First-principles data

* 4H-SiC, P_C–B_C complex, 4H polytype, charge +1, spin 1/2, on the quasi-cubic site of C and the quasi-cubic site of C, about C1 symmetry, nucleus: C with 4 Si at 1.88 to 1.90 Å, 3.07 Å from the atom with the most spin: r2SCAN on HSE06 geometries integrated spin magnetization in the atom's Voronoi volume 0.073 electrons